Calculated properties

Calculations on LaIrCu in Imma with Eliashberg theory (on r²SCAN's linear response, with PBEsol's spin-orbit correction) yield a product of λ and the phonons' mean square energy in r2SCAN, with any correction for spin-orbit coupling of 56 meV² and a logarithmic mean energy of the phonons that couple in r2SCAN, with any correction for spin-orbit coupling of 9.3 meV.